{"compound": "Pd2In3", "space_group": "P-3m1", "system": "(11-20) surface, 4.5 Å film", "method": "PBEsol", "surface energy [J/m2]": 1.0}
{"compound": "(001)-oriented AlCu5Ni6 surface", "space_group": "Immm", "system": "5.3 Å thick film", "method": "r²SCAN+rVV10", "surface energy [J/m2]": 2.5}